According to GGA-PBE, monoclinic Ga₃AlP₃As in Cm, #8 (+3% (010) biaxial strain) has an electron effective mass m* of 0.07 m0.
At the LAK level, Sb2GaN3 in Cm shows a calculated direct gap E_g,dir of 1.252 eV.